Calculated properties

Crystal  Space group  Theory  Result
Al3La2MgZn4  P-4m2, no. 115  r2SCAN  interband ε2 at 3 eV 14; interband ε2 at 5 eV 7.6
AlHf6In2  P-62m, no. 189  r2SCAN  N(EF) 0.57 per eV per atom
Br8Ca3Cs2  C2/m, no. 12  r2SCAN+rVV10 shifted to the HSE06 gap  static refractive index n(0) 1.66; ion-clamped dielectric constant 2.76; refractive index at 589 nm 1.69; optical birefringence (λ → ∞) 0.006; birefringence Δn at 589 nm 0.006; constringence 36
AgAu4Pd5  P4/mmm, no. 123  r2SCAN  N(EF) 0.46 per eV per atom